Calculated properties

PBEsol at r²SCAN's lattice gives Li on Zn's site next to a vacancy of Se in zinc-blende ZnSe (F-43m) (charge +1, C3v symmetry) (remark: the structure may be metastable in r2SCAN) a mean distance from Li to 3 Se neighbours (for the defect's Li, 64-site cell, one k-point) of 2.423 Å.